{"compound": "amorphous In-Ga-Zn-O (In:Ga:Zn = 2:1:2)", "system": "O atom (bonded to 2 In and 1 Zn; 3.35 Å from the defect) at interstitial H (charge -1; as H on metal; nearest metals Zn at 1.7 Å, Zn at 1.8 Å, In at 3.0 Å, Ga at 3.0 Å and In at 3.2 Å)", "method": "HSE06 on r2SCAN geometries", "remark": "such values missed their lab check; a learned potential made the glass; usually not the lowest form at this charge", "¹⁷O quadrupole coupling constant (C_Q) [MHz]": 5.26}
{"compound": "β-Si3N4(0001) with 6.0 NH2 and 6.0 NH per nm²", "system": "reaction B-N-H* + SiH2Cl2 → B-N-SiH2Cl* + HCl (next cycle's ligand exchange; following N-H* + BCl3 → N-BCl2* + HCl and then N-BCl2* + NH3 → N-BCl(NH2)* + HCl and then N-BCl(NH2)* + NH3 → N-B(NH2)2* + HCl; the grafted B is bonded to one NH of the surface), 1.50 nm² cell", "method": "RPBE//r2SCAN+rVV10", "remark": "r2SCAN+rVV10 missed its lab check on barriers", "activation barrier, largest rise from a minimum to a saddle [eV]": 0.37, "relative energy of the TS (separated reactants = 0) [eV]": 0.55, "E_a,rev, largest minimum-to-saddle rise [eV]": 0.52, "overall kinetic barrier (largest E_later − E_earlier over all pairs of states, counting desorption) [eV]": 0.64}
{"compound": "(100) surface of silicon, initially bare with p(2×2) buckled dimers, after addition of 10.2 chlorine atoms per square nanometer", "system": "one impact of a neutral 35 eV Ar atom, normal incidence aimed 1.55 Å from one Cl and 1.81 Å from another, these lying 0.7 Å and 1.9 Å below the top respectively, slab at 0 K", "method": "r2SCAN molecular dynamics", "remark": "not checked against measurements; one trajectory, not a mean", "kinetic energy of the reflected argon atom [eV]": 1.28, "E_f/E_i of the scattered Ar [%]": 3.6, "exit angle of the scattered Ar from the surface normal [degrees]": 24, "scattering angle of reflected Ar relative to the incident direction [degrees]": 156}
{"compound": "amorphous HfO2 surface with 6.7 nm⁻² OH, modified by OH→F replacement at 3.3 nm⁻²", "system": "recoil ejection of F from the surface, one trajectory with 9.932 eV imparted along the outward normal to F lying 1.93 Å below the uppermost atom and held to the surface by 2 F-Hf bonds, 1.19 nm² surface cell at 0 K", "method": "r2SCAN molecular dynamics", "remark": "the fragment may still share charge with the slab where its flight was stopped; a learned potential made the glass", "outward normal displacement of F at t = 48.13 fs [Å]": 3.50, "outward normal displacement of F at t = 58.63 fs [Å]": 4.03, "outward normal displacement of F at t = 69.13 fs [Å]": 4.52}
{"compound": "bare monoclinic ZrO2(001)", "system": "etch step CHF3(g) → CF2 (near the surface, with no covalent bond to it) + F (on 2 Zr) + H (on 1 O) (CHF3 breaking its C-F bond), 1.07 nm² cell", "method": "r2SCAN+rVV10", "remark": "not checked against measurements; the surface is metastable, as it has a lower form", "adsorption energy before reaction (negative if bound) [eV]": -0.65, "product energy with respect to the separated reactants [eV]": -0.37}
{"compound": "adsorbate-free W (110) facet", "system": "surface W atom (bonded to 10 W, and to B and Cl of the adsorbate; level with the adsorbate-free surface's top heavy atom; one of 2 alike) beside the adsorbed product of the step BCl3 → BCl2* + Cl*, surface concentration Γ = 0.88 nm⁻²", "method": "r2SCAN on r2SCAN+rVV10 geometries", "remark": "the product may have lower forms", "Bader charge on W in the ground state [e]": 0.20, "final-state Bader charge of W, including the core-hole charge [e]": -0.38}
{"compound": "tetragonal P42/nmc Hf0.5Zr0.5O2 with Al substituting 6.25% of the cation sites and H substituting 3.12% of the anion sites", "system": "0 GPa, Hf15Zr15Al2O62H2 quasirandom supercell, single configuration", "method": "r2SCAN+rVV10", "remark": "the tetragonal cell is distorted, and is tetragonal only on average", "effective coordination number of Al": 4.0, "mean bond length around Al [Å]": 1.810, "effective coordination number of Hf": 6.3, "mean bond length around Hf [Å]": 2.112, "effective coordination number of Zr": 6.7, "mean bond length around Zr [Å]": 2.145}
{"compound": "amorphous oxide of In and Zn in the atomic ratio 2:1", "system": "In atom (bonded to 6 O; to 5 O without the defect; 3.70 Å from the defect) at an O vacancy holding one H (charge +1; as H on metal; the missing O was bonded to 4 In and 1 Zn; nearest metals Zn at 2.1 Å, In at 2.3 Å, In at 2.3 Å, In at 2.5 Å and In at 2.7 Å)", "method": "HSE06 on r2SCAN geometries", "remark": "such values missed their lab check, which had only other elements; a learned potential made the glass", "quadrupole coupling constant C_Q of ¹¹⁵In [MHz]": 134}
{"compound": "NbSi2", "space_group": "P6222", "system": "Au migration by the vacancy mechanism, on Nb's site, paired with a vacancy of Nb", "method": "RPBE on r2SCAN geometries", "remark": "not checked against measurements", "vacancy–solute binding energy, positive for attraction [eV]": 0.29}
{"compound": "dissociation of adsorbed CHCHCHCHCHCHO into adsorbed CHCHCCHCHCHO and H on Rh(100)", "method": "harmonic transition-state theory on RPBE//rev-vdW-DF2", "log₁₀ of the forward rate constant k_f (s⁻¹) at 200 °C": 6.7, "log₁₀ of the forward rate constant k_f (s⁻¹) at 300 °C": 7.8, "log₁₀ of the forward rate constant k_f (s⁻¹) at 400 °C": 8.6, "base-10 logarithm of the per-site reverse rate constant in s⁻¹ at 300 °C and unit coverages": 7.2}
{"compound": "HfZrO4", "space_group": "Pc", "system": "Al on Hf's site next to F on O's site, polar orthorhombic phase, Hf and Zr in alternate (001) planes, charge +1, spin 1/2, on the O site with 2 Hf and 1 Zr at a mean 2.11 Å, about C1 symmetry, nucleus: F with 1 Hf at 2.08 Å and 1 Zr at 2.21 Å, part of the defect, 2.61 Å from the atom with the most spin", "method": "r2SCAN on HSE06 geometries", "remark": "a lower, rearranged state exists; in a test radical the isotropic part was over 25% off the all-electron value", "a_iso(¹⁹F) [MHz]": 1.38, "¹⁹F axial hyperfine parameter (A∥ − a_iso)/2 [MHz]": 13.7}
{"compound": "SnF4 bulk", "space_group": "I4/mmm", "system": "etch reaction SnF4(s) + 2 H2O(g) → SnF2(OH)2(g) + 2 HF(g)", "method": "ωB97M-V//r2SCAN+rVV10", "remark": "only r2SCAN+rVV10 has a lab check's verdict", "total reaction energy per atom removed [eV]": 2.38}
{"compound": "[MoO2(C6H4O2)2]²⁻ dianion in the aqueous phase", "system": "distorted octahedral, singlet, ligand bound by 4 phenolic O; ligand, in any protonation state: catecholate", "method": "B3LYP-D4/C-PCM with no outer waters", "shortest bond length from Mo to the ligand's phenolic O [Å]": 2.003, "longest bond length from Mo to the ligand's phenolic O [Å]": 2.156, "Mo–oxo bond length [Å]": 1.737}
{"compound": "cubic indium(III) phosphide", "space_group": "F-43m, No. 216", "system": "V_P–N_P center, charge -1, C1 symmetry, local vibrational mode: the 2nd highest of 3", "method": "RPBE at r2SCAN's lattice", "harmonic vibrational frequency (64-site supercell, single k-point) [cm^-1]": 447}
{"compound": "decomposition of CH3CH* into CH3C* and H* over Si/Ti-terminated TiSi2(131) in the C54 phase (lattice constants ordered a < b < c)", "method": "r2SCAN+rVV10//rev-vdW-DF2", "remark": "not checked against measurements", "reaction energy E_rxn, non-interacting separate adsorbates [eV]": 0.36}
{"compound": "splitting of chemisorbed Al(CH3)F into adsorbed Al(CH3) and a fluorine adatom on Al-terminated NiAl(100)", "method": "rev-vdW-DF2", "remark": "this method puts whole depositions too far uphill", "reaction energy E_rxn, non-interacting separate adsorbates [eV]": -0.38}
{"compound": "loss of one H atom from adsorbed N2H4 to the Mo(321) surface, leaving NH2NH* and H*, at a CH2CHCH2 precoverage of 2.7 per nm²", "system": "periodic surface cell of 1.11 square nanometres", "method": "rev-vdW-DF2", "length of the breaking N-H bond in the transition state [Å]": 1.30, "ν_imag of the transition state (magnitude, slab frozen) [cm^-1]": 1120, "net QTAIM charge on the adsorbate in the transition state [e]": -0.36, "ZPE correction to E_a,fwd [eV]": -0.18}
{"compound": "amorphous In-Ga-Zn oxide (In:Ga:Zn = 3:1:2)", "system": "O atom (neighbours Zn at 2.02 Å (which has 4 O), Zn at 2.02 Å (4 O), In at 2.08 Å (5 O), In at 2.10 Å (5 O); 2.67 Å from the defect) at an O vacancy (charge +2; the missing O was bonded to 4 In; nearest metals In at 2.0 Å, In at 2.3 Å, In at 2.4 Å, In at 2.4 Å and Ga at 3.3 Å), 1 eV broadening, energy scale calibrated to ZnO's measured peak", "method": "r2SCAN with half a core hole", "remark": "such values missed their lab check; a learned potential made the glass; includes a lasting rearrangement of the glass", "O K-edge onset energy (σ = 0.25 Mb) [eV]": 530.57, "O K-edge XAS centroid (528–548 eV) [eV]": 538.57, "O K-edge XANES peak energy (peak 1 of 5) [eV]": 533.7, "energy position of oxygen K-edge XANES peak 2 of 5 [eV]": 535.9, "O K-edge absorption peak energy (3rd of 5 peaks) [eV]": 538.5, "E_peak (O K-edge XAS, peak 4 of 5) [eV]": 541.7}
{"compound": "otherwise H-terminated Ge(110)", "system": "reaction Si3H8(g) → Si3H7* + H* (dissociative adsorption) at two bonded surface atoms (bare Ge and bare Ge), 1.36 nm² simulation cell", "method": "rev-vdW-DF2//r2SCAN+rVV10", "remark": "not checked against measurements", "adsorption energy before reaction (negative if bound) [eV]": -0.47, "E_rxn (product vs. separated reactants) [eV]": -1.41}
{"compound": "HF-modified α-quartz SiO2(0001) (initially bare, siloxane-bridged, 4.9 HF/nm²)", "system": "recoil ejection of SiF2 from the surface, 17.77 eV recoil of SiF2 as a whole along the outward surface normal, 2 Si-O bonds to the surface, Si 1.34 Å below the highest atom, 1.44 nm² cell, 0 K, single trajectory, departing fragment = kicked atoms plus any ligands still attached, minus any atoms that broke away", "method": "r2SCAN molecular dynamics", "remark": "may be off, as the trajectory didn't conserve energy well", "μ of the departing fragment within its integration spheres at 214.95 fs [μ_B]": 0.00, "μ of the departing fragment within its integration spheres at 267.45 fs [μ_B]": 0.00, "μ of the departing fragment within its integration spheres at 325.45 fs [μ_B]": 0.00}
{"compound": "niobium cluster (n = 6) on a monolayer MoSe2 support", "system": "lowest-energy isomer identified, without surface reaction", "method": "DFT (PBEsol)", "remark": "the same calculation in r2SCAN+rVV10 missed its lab check; rests on an intact structure that is metastable against reacting with the surface", "fragmentation energy into adsorbed clusters of 4 and 2 atoms [eV]": 4.78}
{"compound": "decomposition of surface-bound SiHOC(CH3)(CHC(CH3)(O)) to adsorbed acetylacetonate and adsorbed SiH on ruthenium (10-11)", "system": "acac: acetylacetonate", "method": "optB88-vdW//rev-vdW-DF2", "remark": "not checked against measurements", "reaction energy E_rxn, non-interacting separate adsorbates [eV]": -0.72}
{"compound": "polar Pca2₁ Hf0.5Zr0.5O2 with cation-site fractions of 6.25% Sc and 6.25% P", "system": "0 GPa, one Hf14Zr14Sc2P2O64 quasirandom supercell, spatially uniform +P to −P switching, tetragonal pathway", "method": "HSE06 on r2SCAN+rVV10 geometries", "remark": "not checked against measurements; the tetragonal structure is distorted; the reversed state isn't stable", "barrier toward the tetragonal phase [meV per formula unit]": 41.4}
{"compound": "Al at the coincidence-site interface formed by Rh(111) and wurtzite-type AlN(000-1) with N termination", "system": "solute occupying the most compressed Rh site, one per 0.75 nm², surface cells matched 4:3, rotated by 30°, AlN strained -0.1% and -0.1%", "method": "r2SCAN meta-GGA", "remark": "not checked against measurements; an idealized interface, with no sites tried inside the AlN", "ΔE_seg (bulk Rh substitutional reference, negative = exothermic segregation) [eV]": -0.12}